Computed values

At the DFT-PBEsol level, Ge2HfSi2Ti3 in Pm shows a density of states within about 0.2 eV of the Fermi level of 0.294 states/eV per atom.
According to DFT-PBEsol, Ta3Sn in Pm-3n (+3% uniaxial strain along [111], other dimensions held) has a density of states within about 0.2 eV of the Fermi level of 1.097 states/eV per atom, an energy relative to the unstrained cell of 10.34 meV/atom and a uniaxial stress, positive in tension of 5.673 GPa.
According to DFT-PBEsol, Ti2Ta3V3 in Immm (at 5 GPa) has a density of states within about 0.2 eV of the Fermi level of 1.552 states/eV per atom.
At the optB88-vdW level, Ni4SnU in F-43m (remark: doubtful: the cells may be in different spin or electronic states, so their differences needn't come from the stated change) shows a density of states within about 0.2 eV of the Fermi level of 1.964 states/eV per atom and a largest spin moment on one atom of 0.000 μB.
According to DFT-r2SCAN, Ta3Rh in Cmcm has a density of states within about 0.2 eV of the Fermi level of 0.699 states/eV per atom.
According to DFT (LDA), CCoN2 in P63/mmc has a density of states within about 0.2 eV of the Fermi level of 0.332 states/eV per atom.
According to DFT-r2SCAN, Ti6CoS2 in P-62m (+3.6% shear strain between [0001] and [1-100]) has a density of states within about 0.2 eV of the Fermi level of 0.607 states/eV per atom, an energy relative to the unstrained cell of 5.786 meV/atom and a shear stress of 3.570 GPa.
According to PBEsol+SOC, CuInMn2 in F-43m has a density of states within about 0.2 eV of the Fermi level of 0.603 states/eV per atom, a largest spin moment on one atom of 3.238 μB and a largest orbital moment on one atom, in size of 0.009 μB.
At the DFT-HSE06 level, C2TaTi3Tl2 in P3m1 (at p = 3 GPa) shows a density of states within about 0.2 eV of the Fermi level of 0.251 states/eV per atom.
According to DFT-r2SCAN, C2Hf2NV in Imm2 has a density of states within about 0.2 eV of the Fermi level of 0.393 states/eV per atom.
At the mBEEF level, BPtRh2Sc in P4/mmm (at the lattice parameters of ScRh2NiB) shows a density of states within about 0.2 eV of the Fermi level of 0.081 states/eV per atom.
According to SCAN, Al5Ni4Pt in P4/mmm has a density of states within about 0.2 eV of the Fermi level of 0.399 states/eV per atom.
At the rev-vdW-DF2 level, AlBrHI in P-3m1 shows a density of states within about 0.2 eV of the Fermi level of 0.223 states/eV per atom.
According to r2SCAN+rVV10, CoNb5Zn4 in P4/mmm (at the lattice parameters of Hf5CoZn4) has a density of states within about 0.2 eV of the Fermi level of 0.809 states/eV per atom, a spin polarisation near the Fermi level of 3.65 % and a largest spin moment on one atom of 1.876 μB.
According to DFT-r2SCAN, AlMg2Ni in P63/mmc has a density of states within about 0.2 eV of the Fermi level of 0.327 states/eV per atom.
At the DFT-HSE06 level, L21 CuNi2Sn (+3% [110] uniaxial strain) shows a density of states within about 0.2 eV of the Fermi level of 0.393 states/eV per atom, a mean Fermi velocity of 8.213 10⁵ m/s, an energy relative to the unstrained cell of 2.501 meV/atom and a uniaxial stress, positive in tension of -0.241 GPa.